DFT results

At the r2SCAN meta-GGA level, a neutral platinum-site vacancy in YPtPdIn [P-3m1] (32-atom cell) shows a mean radial displacement of the defect's first coordination shell (positive outward) of -0.005 Å and a largest atomic shift in the host crystal of 0.085 Å.

At the rVV10 level, a sheet of ordered Hf0.5Zr0.5S1.25Te0.75 [Pm] (3 layers) shows a cleaving energy of 0.38 J m-2.